| crystal | symmetry | theory | result |
|---|---|---|---|
| rhombohedral MgHgSeS | R3m | r2SCAN meta-GGA | mean atomic volume 26.0 Å^3/atom |
| tetragonal Li₂TiGeO₅ | P4/nmm | r2SCAN+rVV10 | mass per unit volume 3.73 g/cc; energy relative to competing phases 16 meV/atom; E_coh 5.51 eV atom⁻¹ |